[rev-vdW-DF2] the reaction Al(CH3)3* + ScI3* → Al(CH3)3I* + ScI2* on Al/Sc-terminated Al3Sc(111) (remark: the saddle is only one stage's, and another may be higher; DFT didn't follow the whole path): Sc-I distance in the transition state (breaking bond) = 3.80 Å, Al-I distance in the transition state (forming bond) = 2.90 Å, magnitude of the transition state's imaginary frequency (rigid slab) = 36 cm-1, net Bader charge on the adsorbate in the transition state = -0.52 e, zero-point correction to the forward barrier = 0.02 eV